Computed values

* HoP$_5$ (No. 11), temperature: 600 K: r2SCAN frequency below which heat is carried (50%) 51 cm-1, frequency below which heat is carried (90%) 138 cm-1
* Sr$_2$ErRuO$_6$ double perovskite, temperature: 600 K: r2SCAN frequency below which heat is carried (50%) 59 cm-1, frequency below which heat is carried (90%) 188 cm-1
* Ba$_2$AuAs (No. 225), temperature: 300 K: r²SCAN+rVV10 frequency below which heat is carried (50%) 56 cm-1, frequency below which heat is carried (90%) 99 cm-1
* MgF$_2$ (No. 205), temperature: 600 K: r2SCAN frequency below which heat is carried (50%) 142 cm-1, frequency below which heat is carried (90%) 371 cm-1
* orthorhombic Gd$_2$TiO$_5$, temperature: 300 K: r2SCAN frequency below which heat is carried (50%) 48 cm-1, frequency below which heat is carried (90%) 142 cm-1
* SrI2 (Pnma), at 300 K: r²SCAN+rVV10 frequency below which heat is carried (50%) 22 cm-1, frequency below which heat is carried (90%) 62 cm-1
* SrFeTeO$_6$ (No. 5), temperature: 300 K: r²SCAN+U frequency below which heat is carried (50%) 69 cm-1, frequency below which heat is carried (90%) 230 cm-1
* Sr$_2$NiSbO$_6$ (No. 87), temperature: 300 K: r²SCAN+U frequency below which heat is carried (50%) 73 cm-1, frequency below which heat is carried (90%) 258 cm-1
* zinc-blende ZnTe, temperature: 300 K: r²SCAN+rVV10 frequency below which heat is carried (50%) 33 cm-1, frequency below which heat is carried (90%) 75 cm-1
* gadolinite-(Y) (Y$_2$Be$_2$FeSi$_2$O$_{10}$), temperature: 300 K: r²SCAN+U frequency below which heat is carried (50%) 74 cm-1, frequency below which heat is carried (90%) 236 cm-1
* Cu$_2$FeAlO$_4$ (No. 164), temperature: 600 K: r²SCAN+U frequency below which heat is carried (50%) 83 cm-1, frequency below which heat is carried (90%) 319 cm-1
* Mn$_2$(SO$_4$)(OH)$_2$ (No. 15), temperature: 300 K: r²SCAN+U frequency below which heat is carried (50%) 60 cm-1, frequency below which heat is carried (90%) 171 cm-1
* AgAlO$_2$ (No. 33), temperature: 300 K: r2SCAN frequency below which heat is carried (50%) 56 cm-1, frequency below which heat is carried (90%) 412 cm-1
* Sr$_3$InP$_3$ (No. 62), temperature: 300 K: r²SCAN+rVV10 frequency below which heat is carried (50%) 43 cm-1, frequency below which heat is carried (90%) 115 cm-1
* HgZn$_3$Te$_4$ (No. 31), temperature: 300 K: r²SCAN+rVV10 frequency below which heat is carried (50%) 22 cm-1, frequency below which heat is carried (90%) 79 cm-1
* Ba3PtSe2 (Immm), at 300 K: r²SCAN+rVV10 frequency below which heat is carried (50%) 41 cm-1, frequency below which heat is carried (90%) 93 cm-1